BaSrCdLaTe4 in Imma, Imma configuration, 100% heteroatomic pairs
functional: DFT (PBEsol)
B_0: 41 GPa

CaY2TiP4 in P2/m
functional: MACE-MPA-0 (machine-learned potential)
B_0: 81 GPa

Pt16ZrBi in C2/m
functional: PET-OMat-S (machine-learned potential)
B_0: 212 GPa

HfPd2O6 in P-31m
functional: MACE-MPA-0+D3(BJ) (machine-learned potential)
B_0: 202 GPa